LiNbPt2 (P4/mmm, No. 123) / r2SCAN / atomic volume 14.4 Å³ per atom
Pd12W (Im-3, No. 204) / PET-OMat-S (machine-learned potential) / bulk modulus K 157 GPa
Cu2S2Se2SnZn (C2, No. 5) / r2SCAN / E_form -0.52 eV atom⁻¹
Pt5PbGe (P4/mmm) / r2SCAN / atomic volume 16.9 Å³ per atom
Sc3CoAg2 (Cmmm), +2.4% biaxial strain in the (001) plane / r2SCAN / lattice parameter a 4.745 Å / b-axis lattice constant 14.19 Å / cell length c 6.630 Å / D_calc 6.096 g/cm3 / average nearest-neighbor distance ⟨dNN⟩ 2.786 Å / minimum first-shell coordination distance d_min of Sc 2.690 Å
Mg5Y (P4/mmm, No. 123) / HSE06 (remark: doubtful: it includes the strain energy of another functional's geometry) / ΔE relative to Cmmm 9.36 meV per atom
CuO6SeSr2 (I4/m, No. 87), constrained to the Sr2CuTeO6 lattice / LDA (remark: doubtful: the run may have ended in a false, metastable or unconverged electronic or spin state) / maximum atom-resolved spin moment 0.000 μB
Pt2SSe5Sn (P3m1, No. 156) / HSE06 (remark: doubtful: it includes the strain energy of another functional's geometry) / E_form -0.42 eV atom⁻¹
Au2TlInS4 (P2221) / PBEsol / D_calc 7.244 g/cm3 / average nearest-neighbor distance ⟨dNN⟩ 2.391 Å / lattice parameter a 5.774 Å / b-axis lattice constant 11.77 Å / cell length c 5.679 Å / avg. NN distance at the Tl site (4 neighbors) 2.596 Å
Ge2MoTi2 (P4/mbm, No. 127) / PBEsol / E_form -0.62 eV atom⁻¹
Ge2La2MgZn (Immm, No. 71), constrained to the MgZnLa2Sn2 lattice / PBEsol / calculated electronic band gap 0.00 eV
AuBaBiSe3 (P21/m, No. 11) / r2SCAN50 / calculated direct gap Eg,dir 3.603 eV
Cu3K2P2Rb (R-3m, No. 166), +1.5% uniaxial deformation along [11-20] / HSE06 / calculated direct gap Eg,dir 2.053 eV / strain energy 0.436 meV per atom / uniaxial stress (+ tensile, − compressive) 0.377 GPa
FeRuSnZr (F-43m, No. 216) / PBEsol / density of electronic states g(E) within roughly 0.2 eV on either side of the Fermi level 0.175 states/eV per atom / Fermi-surface average of vF 2.080 10⁵ m/s / G_VRH 103.0 GPa / polycrystalline Young's modulus (Hill) 263.7 GPa / C11 338.5 GPa / C12 131.2 GPa
C28H20N2O2S2 (P21/c), at 2 GPa / r2SCAN+D3(BJ) / maximum first-shell C–neighbour separation r_max 1.509 Å / ΔV/V0 -10.11 %
C11H17NO3 (P1, No. 1), +0.75% uniaxial deformation along [001] / HSE06+D3(BJ) / calculated direct gap Eg,dir 5.661 eV
AlHfNiPd (F-43m, No. 216) / SCAN / calculated electronic band gap 0.00 eV
CoCuFeNi (Pmm2, No. 25), ε_biax = -1.5% in the (001) plane / CHGNet 0.3.0 (machine-learned potential) / atomic volume 11.1 Å³ per atom
AuInSeTe (P4mm, No. 99) / SevenNet-l3i5 (machine-learned potential) / atomic volume 25.5 Å³ per atom
Cd2Hg4SeTe5 (Cm, No. 8) / r2SCAN / D_calc 7.018 g/cm3 / average nearest-neighbor distance ⟨dNN⟩ 2.789 Å / lattice parameter a 15.25 Å / b-axis lattice constant 4.608 Å / cell length c 12.98 Å / conventional unit cell angle β 115.1 °
CoS6Ti3 (R3, No. 146), ordering with R3 symmetry, 55% of pairs unlike / PBEsol+DMFT / largest lasting magnetic moment of any d shell in the paramagnetic regime 1.667 μB / largest instantaneous d-shell magnetic moment 1.817 μB
Ba4O3 (R-3m, No. 166), at 4 gigapascals / MACE-MPA-0 (machine-learned potential) / atomic volume 24.8 Å³ per atom
SnTi3 (Pm-3m, No. 221), (001)-plane biaxial strain: +1.6%, cell clamped out of plane / r2SCAN (remark: doubtful: the average over energy may be far from the value at the Fermi level itself, and can even change the other way) / density of electronic states g(E) within roughly 0.2 eV on either side of the Fermi level 1.245 states/eV per atom
Br4C4S3 (P-1, No. 2), ε_biax = -1.5% in the (010) plane / DSH / calculated direct gap Eg,dir 3.960 eV